K2CuO2 [I4/mmm], (110) surface, 10.9 Å film by SevenNet-0 (machine-learned potential) → surface energy per unit area 0.20 J m⁻²
intermetallic Ca3InGa(001) slab [Cmcm, #63], 7.9 Å thick film by r²SCAN → surface energy per unit area 0.67 J m⁻²
intermetallic VMo(110) slab [Pm-3m, #221], 8.6 Å thick film by HISS+SOC (remark: doubtful: it includes the strain energy of another functional's geometry) → surface energy per unit area 3.14 J m⁻²
intermetallic Sr2Ni3(10-10) slab [P-3m1, #164], 3.5 Å thick film by r²SCAN → surface energy per unit area 1.13 J m⁻²
potassium osmium fluoride KOsF6 [R-3, #148], (11-20) surface, 7.5 Å thick film by PBEsol → surface energy per unit area 0.05 J m⁻²
intermetallic Ta6Mo(10-10) slab [R-3, #148], 10.5 Å thick film by PBEsol → surface energy per unit area 2.91 J m⁻²
Sr2ZnPBi(010) slab [P2_1/m, #11], 8.9 Å thick film by HSE06 → surface energy per unit area 0.75 J m⁻²
intermetallic MgZr3(001) slab [Pmmn, #59], 11.0 Å thick film by EAM (force field) → surface energy per unit area 1.23 J m⁻²
CoPS(100) slab [Pca2_1, #29], 10.7 Å thick film by LDA (remark: doubtful: it includes the strain energy of another functional's geometry) → surface energy per unit area 1.66 J m⁻²
stishovite (SiO2), (100) surface, 4.2 Å thick film by r²SCAN → surface energy per unit area 1.33 J m⁻² [measured: SiO2 (phase not stated): mean surface energy = 0.287 J/m²]
InAlTe3 [Cc], (010) surface, 6.4 Å film by PBEsol+D3(BJ) (remark: doubtful: it includes the strain energy of another functional's geometry) → surface energy per unit area 0.57 J m⁻²
SrGeF6(110) slab [Fm-3m, #225], 5.9 Å thick film by r2SCAN+SOC → surface energy per unit area 0.52 J m⁻²
TiPd [P4/mmm], (110) surface, 21.7 Å film by r2SCAN+rVV10 → surface energy per unit area 2.29 J m⁻²
Ba4AsSe2 [Cmcm], (010) surface, 15.1 Å film by MACE-MPA-0 (machine-learned potential) → surface energy per unit area 0.38 J m⁻²
Pd6BBi2(111) slab [Fm-3m, #225], 4.8 Å thick film by vdW-DF (remark: doubtful: it includes the strain energy of another functional's geometry) → surface energy per unit area 0.70 J m⁻²
intermetallic PdNi3(11-20) slab [R-3m, #166], 6.4 Å thick film by r²SCAN → surface energy per unit area 2.03 J m⁻²
intermetallic ScIrCoGa(110) slab [F-43m, #216], 8.6 Å thick film by PBEsol → surface energy per unit area 1.91 J m⁻²
Pd7CuP2 [I4/mmm], (100) surface, 3.9 Å film by r²SCAN → surface energy per unit area 1.29 J m⁻²
cesium rubidium gold chloride CsRbAuCl [R3m, #160], (11-20) surface, 12.0 Å thick film by vdW-DF-cx (remark: doubtful: it includes the strain energy of another functional's geometry) → surface energy per unit area 0.33 J m⁻²
intermetallic BaZn2Bi2(100) slab [I4/mmm, #139], 10.0 Å thick film by SOGGA (remark: doubtful: it includes the strain energy of another functional's geometry) → surface energy per unit area 0.50 J m⁻²
scandium rhodium cobalt germanide Sc3RhCo2Ge3 [Amm2, #38], (010) surface, 11.0 Å thick film by PBEsol → surface energy per unit area 2.17 J m⁻²
hcp Ag(10-11) slab [P6_3/mmc, #194], 6.6 Å thick film by BLYP (remark: doubtful: it includes the strain energy of another functional's geometry) → surface energy per unit area 0.55 J m⁻² [measured: Ag (Fm-3m): mean surface energy = 1.14 J/m² (crystal-vapor)]
Fe6PdNi5 [Cmmm], (010) surface, 15.9 Å film by r²SCAN → surface energy per unit area 2.56 J m⁻²
intermetallic BaLa2Co(11-20) slab [R-3m, #166], 4.0 Å thick film by r²SCAN → surface energy per unit area 0.62 J m⁻²
magnesium lead tin sulfide Mg2Pb2SnS5 [R-3m, #166], (11-20) surface, 5.9 Å thick film by r²SCAN (remark: doubtful: it includes the strain energy of another functional's geometry) → surface energy per unit area 0.56 J m⁻²
K2MnGeF6 [R-3], (10-10) surface, 7.0 Å film by MACE-MPA-0 (machine-learned potential) → surface energy per unit area 0.20 J m⁻²
MgPdGa [Pnma], (010) surface, 8.3 Å film by GAM (remark: doubtful: it includes the strain energy of another functional's geometry) → surface energy per unit area 0.99 J m⁻²
barium copper arsenide BaCu4As2 [R-3m, #166], (10-10) surface, 3.6 Å thick film by PBEsol → surface energy per unit area 1.06 J m⁻²
InCu3Au4Sn4 [C2/m], (100) surface, 6.6 Å film by r2SCAN+SOC (remark: doubtful: it includes the strain energy of another functional's geometry) → surface energy per unit area 0.69 J m⁻²
intermetallic YZrCu2Ga2(11-20) slab [P-6m2, #187], 4.2 Å thick film by PET-OMat-S (machine-learned potential) → surface energy per unit area 1.44 J m⁻²
intermetallic Ni2AgAl3(11-20) slab [P3m1, #156], 5.6 Å thick film by EAM (force field) → surface energy per unit area 1.25 J m⁻²
intermetallic TaWCo4(10-10) slab [P-3m1, #164], 8.1 Å thick film by SevenNet-l3i5 (machine-learned potential) → surface energy per unit area 2.39 J m⁻²